crystal	case	method	remark	work function [eV]
CuZnAsBr	isolated sheet	DFT (PBE)	doubtful	4.88
AlSb	isolated sheet	DFT (PBE)	-	4.21
SnGeBi4Se8	isolated sheet, +1% in-plane biaxial strain	r2SCAN meta-GGA	doubtful	5.86
HgGaSSe	sheet	DFT (PBE)	doubtful	6.00
MoSTe	isolated sheet, fixed HfSTe cell	DFT (PBE)	doubtful	4.84
FePS3	sheet	PBE+U	doubtful	5.42
ReMoTe4	sheet	DFT (PBEsol)	-	4.45
ZrTe2	isolated sheet	DFT-LDA	-	5.10
VMoTe4	sheet	r2SCAN meta-GGA	doubtful	4.94
FeGa2S4	sheet	PBE+rVV10L	not the ground state	4.30
MoPtS2Te2	isolated sheet	DFT (PBE)	doubtful	4.20
TiSn2SSe5	isolated sheet	DFT (PBEsol)	doubtful	5.72
TaO2	sheet	DFT (PBE)	-	6.85
CuSe	isolated sheet	DFT (PBE)	-	5.67
WTiSe4	sheet	DFT (PBE)	-	5.54
TiMoSe3Te	isolated sheet	HSE06 hybrid DFT	doubtful: this k-mesh is coarse for a metal	5.83
Hf2TiSe6	isolated sheet, uniaxial ΔL/L_0 = -1% along the in-plane direction orthogonal to a shortest lattice vector	DFT (PBE)	-	5.18
TiSe2	isolated sheet, +2.4% in-plane biaxial strain	DFT (PBEsol)	-	5.41
VOBr	isolated sheet, +1% in-plane biaxial strain	revPBE	-	5.09
WReS4	isolated sheet	rSCAN	-	4.28
ZnSiS3	sheet	DFT (PBE)	doubtful	5.24
PbHfNP	isolated sheet, +3% in-plane biaxial strain	DFT (PBE)	doubtful	4.43
TaSe2	isolated sheet, fixed MoSe2 cell	PBE+rVV10L	-	5.25
PbSnSe3	sheet, +1.2% uniaxial strain in its plane, at right angles to a shortest lattice vector	rev-vdW-DF2	doubtful	5.94